| Crystal | Symmetry | Case | Method | Calculated E$_{g}$ [eV] |
|---|---|---|---|---|
| C$_{4}$Cl$_{3}$CoO$_{4}$Pb | #146 | lattice fixed to that of C$_{4}$Cl$_{3}$CoO$_{4}$Ge | mBJ | 2.59 |
| BeCu2PbSe4 | Ama2 | +1.5% shear strain between [010] and [001] | HSE06 | 0.00 |
| ZnIn$_{3}$AsTe$_{4}$ | #1 | ordering with P1 symmetry, 50% of pairs unlike | HSE06 | 1.44 |
| C$_{10}$H$_{9}$NO$_{2}$ | #4 | at p = 4 GPa | HISS | 4.04 |